First-principles data

At the HSE06 on r2SCAN geometries level, the 24 Zn atoms in amorphous Ga-Zn oxide (Ga:Zn = 2:1) (defect-free, quenched sample 8) (remark: such values missed their lab check; a learned potential made the glass) shows a mean size of the quadrupole coupling C_Q of ⁶⁷Zn (over all) of 25.5 MHz, a mean size of the quadrupole coupling C_Q of ⁶⁷Zn (over the 3 bonded to 3 O) of 52.4 MHz and a mean size of the quadrupole coupling C_Q of ⁶⁷Zn (over the 20 bonded to 4 O) of 21.2 MHz.